Relaxed structures from a DFT study of Si on P's site at the Ga core of the 30° Shockley partial in GaP (F-43m)

They can include metastable forms and reference structures, such as a clean host or a free molecule. Learned potentials proposed many of the starting structures, and made any amorphous part.

The defect in the perfect supercell (Ga288P287Si, charge +1), relaxed in r2SCAN:
576
Lattice="20.0321 -18.8864 0 20.0321 18.8864 0 0 0 15.4207" pbc="T T T"
P 20.035 -16.522 -0.001
Ga 22.259 -15.737 0
P 15.581 -13.377 0
P 22.257 -13.376 0
Ga 17.807 -12.591 0
Ga 24.482 -12.59 0.001
P 11.129 -10.231 -0.001
P 17.805 -10.228 0
P 24.479 -10.23 0.001
Ga 13.354 -9.445 0
Ga 20.031 -9.442 0.001
Ga 26.704 -9.443 0.002
P 13.354 -7.081 0
P 20.029 -7.08 0.001
P 26.704 -7.083 0.002
Ga 8.903 -6.297 0
Ga 15.58 -6.295 0
Ga 22.256 -6.295 0.001
Ga 28.929 -6.294 0.001
P 8.905 -3.934 -0.001
P 15.579 -3.932 0
P 22.254 -3.934 0
P 28.919 -3.931 0.017
P 35.639 -3.923 0.002
Ga 24.481 -3.15 0
Ga 31.157 -3.178 0.011
Ga 4.454 -3.147 0
Ga 11.129 -3.148 0
Ga 17.805 -3.146 0
P 4.454 -0.785 -0.001
P 11.13 -0.784 0
P 17.806 -0.783 0
P 24.484 -0.788 0
P 31.159 -0.791 0.006
P 37.846 -0.783 -0.002
Ga 0.004 0.002 0
Ga 6.678 0 0
Ga 13.355 0.001 0
Ga 20.033 0.002 0
P 6.678 2.362 0
P 13.355 2.365 0
P 20.033 2.363 0
P 26.71 2.358 -0.002
Ga 8.902 3.148 0.001
Ga 22.259 3.149 0
Ga 35.614 3.145 -0.001
Ga 15.581 3.15 0
P 8.902 5.51 0.001
P 15.581 5.514 0
P 22.258 5.51 -0.001
Ga 11.126 6.295 0.003
Ga 17.808 6.3 0
Ga 24.484 6.296 -0.001
Ga 31.161 6.29 -0.001
P 11.127 8.66 0.002
P 17.807 8.662 0
P 24.484 8.657 -0.001
Ga 13.355 9.438 0.009
Ga 20.033 9.448 0
Ga 26.709 9.442 0
P 13.356 11.799 0.004
P 20.033 11.808 -0.001
P 26.71 11.805 -0.001
Ga 15.577 12.601 0.001
Ga 22.258 12.593 0
P 22.263 14.954 -0.001
Ga 17.82 15.738 0.009
Ga 18.92 -15.739 1.927
P 18.919 -13.376 1.927
P 25.596 -13.377 1.928
Ga 14.468 -12.593 1.927
Ga 21.144 -12.59 1.928
P 14.467 -10.229 1.927
P 21.142 -10.229 1.928
P 27.821 -10.229 1.929
Ga 10.015 -9.446 1.927
Ga 16.693 -9.443 1.928
Ga 23.367 -9.443 1.929
Ga 30.045 -9.44 1.931
P 10.016 -7.083 1.927
P 16.692 -7.08 1.928
P 23.366 -7.082 1.929
P 30.048 -7.079 1.928
Ga 12.241 -6.296 1.928
Ga 18.918 -6.294 1.929
Ga 25.591 -6.296 1.93
Ga 32.275 -6.293 1.931
P 5.567 -3.934 1.927
P 12.242 -3.933 1.927
P 18.916 -3.932 1.928
P 25.581 -3.935 1.934
P 32.269 -3.93 1.948
Ga 27.805 -3.155 1.935
Ga 34.499 -3.156 1.921
Ga 7.791 -3.148 1.928
Ga 14.467 -3.147 1.927
Ga 21.143 -3.147 1.928
P 1.117 -0.784 1.927
P 7.792 -0.786 1.927
P 14.468 -0.784 1.927
P 21.144 -0.785 1.927
P 27.822 -0.789 1.928
P 34.502 -0.789 1.925
Ga 3.341 0.002 1.928
Ga 10.016 0 1.928
Ga 16.694 0.002 1.928
Ga 23.371 -0.001 1.927
Ga 30.048 -0.002 1.928
Ga 36.726 -0.003 1.925
P 3.34 2.363 1.928
P 10.016 2.363 1.928
P 16.694 2.365 1.927
P 23.371 2.361 1.927
P 30.048 2.364 1.927
P 36.727 2.361 1.926
Ga 5.564 3.149 1.929
Ga 12.241 3.149 1.929
Ga 25.597 3.146 1.926
Ga 32.276 3.142 1.926
Ga 18.92 3.151 1.928
P 12.242 5.512 1.929
P 18.92 5.512 1.927
P 25.597 5.508 1.926
P 32.275 5.507 1.926
Ga 7.788 6.297 1.93
Ga 14.468 6.294 1.93
Ga 21.146 6.298 1.927
Ga 27.822 6.293 1.926
P 14.471 8.656 1.933
P 21.145 8.659 1.927
P 27.823 8.656 1.926
Ga 16.695 9.448 1.929
Ga 23.371 9.445 1.927
P 16.695 11.809 1.927
P 23.372 11.806 1.927
Ga 18.921 12.594 1.929
Ga 25.596 12.591 1.927
P 18.935 14.955 1.933
Ga 21.155 15.741 1.931
P 20.033 -16.524 3.854
Ga 22.258 -15.737 3.855
P 15.581 -13.377 3.855
P 22.257 -13.376 3.855
Ga 17.806 -12.591 3.855
Ga 24.482 -12.589 3.856
P 11.129 -10.231 3.854
P 17.805 -10.228 3.855
P 24.482 -10.229 3.856
Ga 13.354 -9.444 3.855
Ga 20.03 -9.442 3.856
Ga 26.707 -9.442 3.857
P 13.354 -7.081 3.855
P 20.029 -7.081 3.856
P 26.707 -7.081 3.856
Ga 8.903 -6.297 3.855
Ga 15.579 -6.295 3.855
Ga 22.254 -6.295 3.857
Ga 28.934 -6.295 3.857
P 8.905 -3.934 3.854
P 15.579 -3.932 3.855
P 22.249 -3.934 3.857
P 28.932 -3.933 3.857
P 35.616 -3.932 3.854
Ga 31.162 -3.154 3.866
Ga 4.456 -3.147 3.857
Ga 11.129 -3.148 3.855
Ga 17.804 -3.146 3.855
Ga 24.473 -3.148 3.86
P 4.454 -0.786 3.855
P 11.13 -0.785 3.855
P 17.805 -0.783 3.855
P 24.481 -0.787 3.855
P 31.161 -0.788 3.854
P 37.84 -0.785 3.853
Ga 0.001 0.001 3.854
Ga 6.678 0.001 3.856
Ga 13.354 0.001 3.855
Ga 20.032 0.002 3.855
Ga 26.708 -0.003 3.855
Ga 33.388 -0.006 3.852
P 6.678 2.362 3.855
P 13.355 2.364 3.856
P 20.032 2.364 3.855
P 26.709 2.36 3.854
P 33.388 2.359 3.854
Ga 8.902 3.149 3.856
Ga 15.581 3.149 3.856
Ga 22.258 3.149 3.854
Ga 28.933 3.147 3.855
Ga 35.613 3.146 3.854
P 8.903 5.511 3.856
P 15.582 5.511 3.857
P 22.258 5.51 3.854
P 28.935 5.51 3.854
Ga 11.127 6.298 3.857
Ga 17.808 6.299 3.856
Ga 24.483 6.296 3.854
Ga 31.161 6.292 3.854
P 11.129 8.659 3.857
P 17.808 8.66 3.856
P 24.484 8.657 3.854
Ga 13.354 9.445 3.859
Ga 20.034 9.446 3.856
Ga 26.709 9.443 3.854
P 13.356 11.805 3.858
P 20.035 11.806 3.855
P 26.711 11.804 3.854
Ga 15.582 12.593 3.856
Ga 22.26 12.593 3.856
P 22.266 14.953 3.857
Ga 17.809 15.738 3.855
Ga 18.919 -15.738 5.782
P 18.919 -13.376 5.782
P 25.596 -13.376 5.783
Ga 14.468 -12.592 5.782
Ga 21.144 -12.589 5.783
P 14.467 -10.229 5.782
P 21.143 -10.228 5.783
P 27.822 -10.228 5.784
Ga 10.016 -9.445 5.782
Ga 16.692 -9.442 5.783
Ga 23.369 -9.442 5.784
Ga 30.046 -9.44 5.784
P 10.017 -7.082 5.782
P 16.691 -7.08 5.783
P 23.368 -7.081 5.783
P 30.048 -7.08 5.784
Ga 12.241 -6.296 5.783
Ga 18.917 -6.294 5.784
Ga 25.594 -6.295 5.784
Ga 32.275 -6.295 5.785
P 5.571 -3.934 5.782
P 12.242 -3.933 5.782
P 18.913 -3.932 5.783
P 25.591 -3.934 5.783
P 32.277 -3.934 5.782
Ga 27.818 -3.152 5.784
Ga 34.503 -3.151 5.783
Ga 7.793 -3.148 5.783
Ga 14.467 -3.146 5.783
Ga 21.138 -3.146 5.784
P 1.115 -0.785 5.782
P 7.793 -0.786 5.782
P 14.468 -0.783 5.783
P 21.143 -0.784 5.782
P 27.822 -0.788 5.781
P 34.501 -0.787 5.781
Ga 3.34 0.002 5.782
Ga 10.016 0.001 5.783
Ga 16.694 0.002 5.784
Ga 23.369 0.001 5.783
Ga 30.048 -0.002 5.781
Ga 36.726 -0.002 5.782
P 3.34 2.362 5.782
P 10.017 2.363 5.783
P 16.694 2.365 5.783
P 23.37 2.363 5.782
P 30.049 2.362 5.78
P 36.727 2.362 5.782
Ga 5.564 3.149 5.783
Ga 12.241 3.15 5.783
Ga 25.596 3.147 5.782
Ga 32.275 3.144 5.781
Ga 18.921 3.151 5.783
P 12.242 5.512 5.784
P 18.92 5.512 5.783
P 25.596 5.509 5.781
P 32.275 5.508 5.782
Ga 7.788 6.298 5.784
Ga 14.467 6.298 5.784
Ga 21.146 6.298 5.783
Ga 27.821 6.296 5.782
P 14.469 8.659 5.785
P 21.146 8.658 5.782
P 27.823 8.658 5.781
Ga 16.694 9.447 5.784
Ga 23.372 9.444 5.783
P 16.695 11.807 5.784
P 23.373 11.805 5.782
Ga 18.921 12.593 5.783
Ga 25.598 12.591 5.783
P 18.923 14.954 5.782
Ga 21.148 15.741 5.782
P 20.033 -16.524 7.709
Ga 22.258 -15.737 7.71
P 15.581 -13.377 7.709
P 22.258 -13.376 7.71
Ga 17.806 -12.59 7.71
Ga 24.483 -12.589 7.71
P 11.129 -10.23 7.71
P 17.805 -10.228 7.71
P 24.482 -10.228 7.711
Ga 13.354 -9.444 7.71
Ga 20.03 -9.442 7.71
Ga 26.707 -9.441 7.711
P 13.354 -7.08 7.71
P 20.029 -7.08 7.71
P 26.708 -7.08 7.711
Ga 8.903 -6.296 7.71
Ga 15.579 -6.294 7.711
Ga 22.255 -6.295 7.711
Ga 28.934 -6.294 7.712
P 8.905 -3.934 7.71
P 15.579 -3.931 7.711
P 22.249 -3.933 7.708
P 28.933 -3.932 7.709
P 35.616 -3.931 7.711
Ga 31.162 -3.152 7.701
Ga 4.457 -3.146 7.708
Ga 11.129 -3.147 7.711
Ga 17.804 -3.145 7.712
Ga 24.474 -3.148 7.708
P 4.455 -0.785 7.709
P 11.13 -0.785 7.71
P 17.806 -0.783 7.711
P 24.482 -0.786 7.709
P 31.16 -0.786 7.707
P 37.841 -0.785 7.709
Ga 0.001 0.001 7.71
Ga 6.678 0.001 7.71
Ga 13.355 0.002 7.711
Ga 20.032 0.002 7.711
Ga 26.708 -0.002 7.71
Ga 33.387 -0.005 7.711
P 6.679 2.363 7.71
P 13.355 2.365 7.711
P 20.032 2.364 7.71
P 26.709 2.361 7.708
P 33.388 2.36 7.709
Ga 8.902 3.15 7.71
Ga 15.581 3.15 7.712
Ga 22.259 3.149 7.711
Ga 28.933 3.149 7.707
Ga 35.613 3.146 7.71
P 8.903 5.511 7.711
P 15.582 5.512 7.711
P 22.259 5.511 7.71
P 28.935 5.511 7.708
Ga 11.127 6.299 7.71
Ga 17.808 6.299 7.712
Ga 24.484 6.296 7.71
Ga 31.161 6.293 7.709
P 11.129 8.66 7.712
P 17.808 8.66 7.711
P 24.485 8.657 7.71
Ga 13.354 9.447 7.712
Ga 20.034 9.447 7.711
Ga 26.709 9.443 7.71
P 13.356 11.807 7.713
P 20.035 11.807 7.71
P 26.711 11.804 7.71
Ga 15.581 12.594 7.712
Ga 22.26 12.593 7.71
P 22.266 14.953 7.706
Ga 17.809 15.739 7.71
Ga 18.92 -15.738 9.637
P 18.919 -13.376 9.637
P 25.597 -13.376 9.638
Ga 14.468 -12.592 9.637
Ga 21.145 -12.589 9.638
P 14.467 -10.228 9.637
P 21.143 -10.228 9.638
P 27.821 -10.227 9.639
Ga 10.016 -9.445 9.638
Ga 16.693 -9.442 9.638
Ga 23.368 -9.442 9.638
Ga 30.045 -9.438 9.638
P 10.017 -7.082 9.638
P 16.692 -7.08 9.638
P 23.367 -7.081 9.638
P 30.048 -7.077 9.64
Ga 12.241 -6.296 9.638
Ga 18.918 -6.294 9.639
Ga 25.592 -6.295 9.639
Ga 32.274 -6.288 9.642
P 5.568 -3.933 9.637
P 12.242 -3.933 9.638
P 18.917 -3.932 9.638
P 25.582 -3.934 9.632
P 32.268 -3.925 9.617
Ga 27.806 -3.153 9.633
Ga 34.498 -3.154 9.645
Ga 7.792 -3.147 9.638
Ga 14.467 -3.146 9.639
Ga 21.143 -3.146 9.639
P 1.118 -0.784 9.636
P 7.792 -0.785 9.637
P 14.468 -0.783 9.638
P 21.145 -0.785 9.638
P 27.822 -0.787 9.634
P 34.502 -0.787 9.637
Ga 3.341 0.002 9.636
Ga 10.016 0.001 9.638
Ga 16.694 0.003 9.639
Ga 23.372 0 9.639
Ga 30.047 0.003 9.634
Ga 36.726 -0.002 9.639
P 3.341 2.363 9.637
P 10.017 2.364 9.638
P 16.694 2.365 9.639
P 23.372 2.362 9.637
P 30.047 2.368 9.632
P 36.727 2.362 9.637
Ga 5.565 3.15 9.637
Ga 12.241 3.15 9.638
Ga 25.598 3.146 9.638
Ga 32.275 3.144 9.637
Ga 18.921 3.151 9.639
P 12.242 5.513 9.638
P 18.92 5.512 9.638
P 25.597 5.508 9.637
P 32.275 5.509 9.637
Ga 7.788 6.298 9.638
Ga 14.468 6.297 9.639
Ga 21.146 6.299 9.638
Ga 27.822 6.293 9.638
P 14.47 8.66 9.637
P 21.146 8.659 9.638
P 27.823 8.656 9.638
Ga 16.695 9.449 9.639
Ga 23.372 9.445 9.638
P 16.695 11.81 9.64
P 23.373 11.806 9.637
Ga 18.921 12.595 9.638
Ga 25.597 12.592 9.638
P 18.936 14.956 9.63
Ga 21.156 15.742 9.633
P 28.921 -3.928 11.547
P 31.157 -0.785 11.55
P 20.036 -16.521 11.564
Ga 22.26 -15.736 11.565
P 15.581 -13.376 11.564
P 22.258 -13.375 11.565
Ga 17.807 -12.59 11.565
Ga 24.483 -12.59 11.565
P 11.129 -10.231 11.565
P 17.805 -10.227 11.565
P 24.48 -10.229 11.566
Ga 13.354 -9.445 11.565
Ga 20.031 -9.442 11.566
Ga 26.705 -9.442 11.566
P 13.354 -7.081 11.565
P 20.03 -7.08 11.566
P 26.706 -7.082 11.565
Ga 8.903 -6.296 11.565
Ga 15.58 -6.295 11.566
Ga 22.256 -6.295 11.566
Ga 28.931 -6.291 11.569
P 8.905 -3.933 11.565
P 15.58 -3.932 11.566
P 22.255 -3.933 11.566
P 35.64 -3.921 11.562
Ga 31.16 -3.169 11.562
Ga 4.454 -3.146 11.565
Ga 11.129 -3.147 11.566
Ga 17.806 -3.146 11.566
Ga 24.482 -3.15 11.567
P 4.454 -0.785 11.564
P 11.13 -0.784 11.565
P 17.807 -0.783 11.566
P 24.484 -0.787 11.565
P 37.847 -0.782 11.564
Ga 0.004 0.003 11.564
Ga 6.678 0.001 11.565
Ga 13.355 0.002 11.566
Ga 20.034 0.002 11.566
Ga 26.713 -0.005 11.566
Ga 33.386 -0.013 11.571
P 6.678 2.363 11.565
P 13.355 2.366 11.566
P 20.033 2.364 11.566
P 26.711 2.359 11.565
P 33.389 2.358 11.564
Ga 8.902 3.148 11.565
Ga 22.26 3.149 11.566
Ga 28.936 3.142 11.565
Ga 35.614 3.146 11.565
Ga 15.581 3.151 11.567
P 8.902 5.511 11.566
P 15.582 5.514 11.566
P 22.259 5.511 11.565
P 28.936 5.507 11.565
Ga 11.127 6.297 11.566
Ga 17.808 6.301 11.566
Ga 24.484 6.296 11.565
Ga 31.161 6.291 11.565
P 11.127 8.662 11.567
P 17.807 8.662 11.566
P 24.484 8.657 11.565
Ga 13.354 9.443 11.564
Ga 20.033 9.448 11.566
Ga 26.709 9.443 11.565
P 13.354 11.807 11.568
P 20.034 11.809 11.565
P 26.71 11.805 11.565
Ga 15.577 12.603 11.568
Ga 22.259 12.594 11.565
P 22.263 14.955 11.564
Ga 17.821 15.74 11.555
Ga 18.926 -15.732 13.492
P 18.922 -13.371 13.492
P 25.593 -13.379 13.493
Ga 14.468 -12.594 13.493
Ga 21.147 -12.587 13.493
P 14.467 -10.23 13.493
P 21.144 -10.226 13.493
P 27.812 -10.236 13.494
Ga 10.015 -9.446 13.493
Ga 16.693 -9.444 13.493
Ga 23.369 -9.441 13.494
P 10.016 -7.082 13.493
P 16.692 -7.08 13.493
P 23.368 -7.081 13.494
P 30.038 -7.095 13.495
Ga 12.241 -6.296 13.493
Ga 18.918 -6.295 13.494
Ga 25.594 -6.295 13.494
Ga 32.258 -6.306 13.503
P 5.567 -3.933 13.492
P 12.242 -3.932 13.493
P 18.917 -3.932 13.493
P 25.596 -3.934 13.493
Si 32.28 -3.916 13.49
Ga 27.828 -3.158 13.493
Ga 34.502 -3.156 13.494
Ga 7.791 -3.148 13.493
Ga 14.467 -3.147 13.494
Ga 21.143 -3.147 13.494
P 1.116 -0.784 13.492
P 7.792 -0.785 13.493
P 14.468 -0.783 13.493
P 21.145 -0.785 13.493
P 27.825 -0.792 13.492
P 34.525 -0.776 13.491
Ga 3.34 0.001 13.493
Ga 10.016 0.001 13.493
Ga 16.694 0.002 13.494
Ga 23.372 -0.001 13.493
Ga 30.056 -0.018 13.491
Ga 36.734 0.011 13.492
P 3.339 2.362 13.492
P 10.017 2.364 13.493
P 16.694 2.365 13.493
P 23.372 2.361 13.492
P 30.05 2.354 13.491
P 36.735 2.374 13.492
Ga 5.564 3.147 13.493
Ga 12.241 3.149 13.494
Ga 25.598 3.146 13.492
Ga 32.275 3.139 13.492
Ga 18.921 3.151 13.493
P 12.242 5.515 13.494
P 18.92 5.513 13.493
P 25.597 5.508 13.492
P 32.275 5.506 13.492
Ga 7.785 6.291 13.494
Ga 14.468 6.299 13.494
Ga 21.146 6.299 13.493
Ga 27.822 6.293 13.492
P 14.468 8.664 13.494
P 21.146 8.66 13.493
P 27.823 8.656 13.492
Ga 10.002 9.433 13.496
Ga 23.371 9.445 13.493
Ga 16.694 9.451 13.494
P 16.693 11.812 13.493
P 23.372 11.806 13.492
Ga 18.919 12.597 13.493
Ga 25.596 12.591 13.493
P 18.926 14.958 13.492
Ga 21.148 15.74 13.493
Ga 26.712 -0.006 15.419
Ga 33.387 -0.015 15.413
P 33.389 2.357 15.419
Ga 28.936 3.141 15.418
P 28.936 5.506 15.419
